Computed values

In2SnS in P1 by BEEF-vdW (remark: doubtful: it includes the strain energy of another functional's geometry) → formation energy from the elements -0.2 eV/atom
Sc5SiSeS3 in Cm, (010) in-plane biaxial strain of -1.2% by r2SCAN → unit-cell edge length a 11.76 Å, lattice constant b 5.336 Å, unit-cell edge length c 8.310 Å, crystallographic density D_x 3.851 g/cc, avg. NN distance r_NN 2.587 Å, minimum first-shell coordination distance d_min of Si 2.564 Å
anti-Ruddlesden–Popper Bi2Ca4O, +1% uniaxial deformation along [100] by PET-MAD-S 1.6 (machine-learned potential) → volume 26 A^3/atom
Mn3Se4 in Fd-3m by r2SCAN (remark: not the ground state) → magnetic moment per atom 1.9 Bohr magnetons per atom
C2H6N4Se2 in P21/c, at 1.5 GPa by LDA → directionally averaged hole effective mass (harmonic mean) 1.209 m_0
PtAu2AgIn2 in R3m, at 4.5 GPa by r2SCAN → unit-cell edge length a 4.092 Å, unit-cell edge length c 25.30 Å, crystallographic density D_x 12.58 g/cc, avg. NN distance r_NN 2.716 Å, minimum first-shell coordination distance d_min of Au 2.693 Å, distance from Au to its farthest first-shell neighbor 2.900 Å
yttrium scandium indium nitride (Y6ScInN8) in P2/m, +0.8% uniaxial deformation along [100] by PBEsol → calculated E_gap 0.4 eV
yttrium silver selenide (YAgSe2) in P-42_1m by r2SCAN → directionally averaged hole effective mass (harmonic mean) 0.556 m_0
NiRbO6I in P312, at 4.5 GPa by PET-OMat-S (machine-learned potential) → volume 15 A^3/atom
TaNbIr10 in C2/m by HSE06 → lowest Γ-point phonon frequency excluding acoustic modes (imaginary reported as negative) 101.5 1/cm
CuAuNiSn2 intermetallic in P3m1 by PBEsol → elastic stiffness coefficient c33 222.9 GPa, elastic stiffness coefficient c44 30.93 GPa, isotropic Poisson ratio (VRH) 0.357, longitudinal sound velocity v_l (polycrystalline) 3.954 km/s, speed of sound (shear waves, polycrystal) 1.867 km/s, Debye temperature (elastic) 241.6 K
Pt3Al5 intermetallic in Cmmm by OFR2 → calculated E_gap 0.0 eV
Ag4Fe2Sn2Se7S in Pm by r2SCAN+rVV10 → magnetic moment per atom 0.0 Bohr magnetons per atom
Cs4RbAuO2S in P4/mmm by r2SCAN (remark: doubtful) → directionally averaged hole effective mass (harmonic mean) 1.790 m_0
BaMg2LaCo intermetallic in P4/mmm by PBEsol → unit-cell edge length a 5.264 Å, unit-cell edge length c 4.948 Å, crystallographic density D_x 4.648 g/cc, avg. NN distance r_NN 2.765 Å
Zr4In2AlGa intermetallic in Cmmm, (001) in-plane biaxial strain of +2% by HSE06 → volume 21 A^3/atom
CaB2F8 in P-3m1, +0.8% biaxial strain in the (0001) plane by rev-vdW-DF2 → unit-cell edge length a 5.683 Å, unit-cell edge length c 4.897 Å, crystallographic density D_x 2.590 g/cc, avg. NN distance r_NN 1.487 Å, minimum first-shell coordination distance d_min of B 1.374 Å, distance from B to its farthest first-shell neighbor 1.432 Å
CsCdSbP2 in C2/m by r2SCAN → volume 31 A^3/atom
lead mercury sulfide (Pb3HgS4) in P4/mmm by LDA → formation energy from the elements -0.5 eV/atom
barium rhodium antimonide (BaRh2Sb2) in I4/mmm by PBEsol → D(E) averaged from about 0.2 eV below to about 0.2 eV above E_F 0.734 states/eV per atom
terbium zirconium arsenide (Tb3ZrAs4) in Cmmm by PBEsol → crystallographic density D_x 8.011 g/cc, avg. NN distance r_NN 2.790 Å, unit-cell edge length a 8.014 Å, lattice constant b 11.28 Å, unit-cell edge length c 3.978 Å, mean bond length between the Tb site and its 6 nearest neighbours 2.843 Å
B2NSb, 2D sheet, +1.5% in-plane biaxial strain by PET-MAD-S 1.6 (machine-learned potential) → lowest Γ-point phonon frequency excluding acoustic modes (imaginary reported as negative) 139.1 1/cm
CuRh5Al9 in R3, at 3 GPa by mTASK → D(E) averaged from about 0.4 eV below to about 0.4 eV above E_F 0.369 states/eV per atom
molybdenum zinc carbide (Mo2ZnC) in R-3m by vdW-DF → D(E) averaged from about 0.2 eV below to about 0.2 eV above E_F 0.795 states/eV per atom, average Fermi velocity 3.391 10⁵ m/s